First-principles data

At the N12 level, a (100) slab of SnPb₂SSe₂ in Imm2 (t_film = 8.4 Å) shows a calculated direct gap Eg,dir of 1.145 eV.